Calculated properties

Crystal  Space group  Case  Functional  Remark  Spin-up minus spin-down electron count in the atom's Voronoi cell [electrons]
hafnium(IV) oxide  #29  aluminum-nitrogen pair (Al(Hf)–N(O)), charge +1, spin 1/2, on the O site with 3 Hf at a mean 2.10 Å, about C1 symmetry, nucleus: Hf with 7 O at 2.05 to 2.27 Å, 3.06 Å from the atom with the most spin  PBEsol on HSE06 geometries  the electron may be partly the host's own  0.011
4H-carborundum  #186  magnesium-fluorine pair (Mg(Si)–Fᵢ), 4H polytype, charge +1, spin 1, on the quasi-cubic site of Si, about Cs symmetry, nucleus: Si with 4 C at 1.85 to 1.89 Å, 1.85 Å from the atom with the most spin, mean of 2 alike, the lower in isotropic coupling's size of 2 such  PBEsol on HSE06 geometries  -  0.006